Task: estimate the r2SCAN+rVV10 result for an unsupported 6-cation-layer slab model of the rutile (P42/mnm) TiO<sub>2</sub> (101) surface ((2×1) cell, 2 NH<sub>3</sub>(ads)/50 Å² on each side) (remark: not checked against measurements; sensitive to the arrangement of H; the k-mesh can miss a band edge).
Answer: bulk-referenced electron affinity (average of the two surfaces) 2.42 eV

Task: estimate the CCSD(T)//PBE0-D3(BJ) result for the gas-phase reaction Al(NEtMe)3 + H2O → Al(NEtMe)2(OH) + HNEtMe (remark: not checked against measurements; the reactants first form a complex; the barrier from the reactants' complex may be much higher).
Answer: enthalpy of activation at 298 K (one step, relative to separated reactants) -50.7 kJ/mol

Q: What does RPBE ΔSCF on r2SCAN+rVV10 geometries give for a C atom (bonded to H and 2 C, and to Ru of the surface; one of 2 alike) of intact adsorbed (2,4-dimethylpentadienyl)(ethylcyclopentadienyl)ruthenium on bare, unpassivated (110) RuAl (adsorbed at a surface density of 1.00 × 10¹⁴ per cm²) (remark: not checked against measurements; partly dissociated, with a bond stretched by over 18%)?
A: The core-level C 1s binding-energy shift (relative to C bonded to H, 2 C and Ru in gaseous Ru(EtCp)(dmpd), 1.42, 1.43 and 2.20 Å from its heavy neighbours, after adding the adsorbate-free surface's work function) is -0.97 eV.

Task: estimate the rev-vdW-DF2 result for a vacancy of Se beside a vacancy of Se in the same plane in free-standing monolayer 2H-WSe2.
Answer: q at E<sub>F</sub> = E<sub>VBM</sub> + E<sub>g</sub>/2 0.00 e